Simulation summary

## trigonal BaMnS2O8 in P321, neutral O vacancy (VO) (3-fold site), relative to the pure elements, supercell of 36 atoms
r²SCAN+rVV10 results
remark: doubtful: it includes the strain energy of another functional's geometry
energy of formation: 2.95 eV

## rhombohedral Fe2Co3 (0001) surface in R-3m, 12.1-Å-thick slab
WC results
DOS near EF (about ±0.2 eV): 0.836 states/eV per atom
spin polarization near the Fermi level: -64.67 %
largest on-site spin moment: 2.638 μ_B

## orthorhombic Ta3Nb2C5 (010) surface in Immm, 6.7-Å-thick slab
r2SCAN results
workfunction: 3.46 eV

## tetragonal VRu4Ge3 (100) surface in I4/mmm, 8.4-Å-thick slab
HSE06 results
remark: doubtful
workfunction: 4.71 eV

## chalcopyrite CuBS2, Sb at the Cu position (SbCu), 1 out of 8
HSE06 results
calculated HOMO-LUMO gap: 0.819 eV

## monoclinic Mn3Fe4 in C2/m
r2SCAN results
DOS near EF (about ±0.2 eV): 0.574 states/eV per atom
spin polarization near the Fermi level: -49.58 %
largest on-site spin moment: 3.694 μ_B

## Nb4FeP in P4/mcc
HSE06 results
DOS near EF (about ±0.4 eV): 0.646 states/eV per atom

## D022 vanadium trialuminide, Be at the Al position (Be_Al) (site 2 of 2), 1 out of 27
MS1 results
DOS near EF (about ±0.4 eV): 0.306 states/eV per atom